{"compound": "β-indium sulfide (001)", "method": "the study of adsorption in HSE06 (starting from r²SCAN's structures)", "remark": "at this coverage", "adsorption energy of H by HSE06 [eV]": 0.84}
{"compound": "tetragonal niobium germanide Nb3Ge2 (211)", "space_group": "P4/mbm, tetragonal", "method": "the study of adsorption in HSE06 (starting from r²SCAN's structures)", "adsorption energy of H by HSE06 [eV]": -1.21, "adsorption energy of N by HSE06 [eV]": -2.24, "adsorption energy of H less that of N by HSE06 [eV]": 1.04}